First-principles data

| compound | symmetry | theory | result |
|---|---|---|---|
| CrCo₂ | Cmcm, #63 | DFT-r2SCAN | formation energy 0.2 eV/atom |
| TiMnRuRh | F-43m | DFT-r2SCAN | electrons per atom (filled shells, Rh 4d) 8.3; band centre from the Fermi level (filled shells, Rh 4d) -3.08 eV |
| IrAu₃Zn₄ | P4/mmm, #123 | DFT-r2SCAN | states at the Fermi level 0.24 per eV per atom |
| C8H20AuF6N4P | C2/m | r2SCAN+rVV10 | mean electron effective mass 2.40 m_e |
| Li2HfPd2 | I4/mmm | DFT-r2SCAN | resistivity times mean free path along worst axis 13.5 ×10⁻¹⁶ Ω m² |
| YFe5 | F-43m | DFT-r2SCAN | net magnetic moment 2.0 μB/atom |
| Fe₅Co₂ | I4/mmm, #139 | DFT-r2SCAN | field gradient Vzz (Co) -0.41 ×10²¹ V/m²; field gradient's asymmetry (Co) 0.00; quadrupole coupling size (Co) 4.21 MHz; highest NQR line (Co) 0.902 MHz |
| CsNa₄Hg₃F₁₂ | Im3̄, #204 | DFT-r2SCAN | mean Bader basin volume (Cs) 30.9 Å³; mean Bader basin volume (Na) 7.7 Å³; mean Bader basin volume (Hg) 19.2 Å³; mean Bader basin volume (F) 15.0 Å³ |